Calculated properties

DFT-PBEsol run on HfFeSi [No. 129] finished: atomic volume = 14.6 Å^3/atom
HSE12+SOC run on BaAgCuSe₂ [No. 67] finished: atomic volume = 24.7 Å^3/atom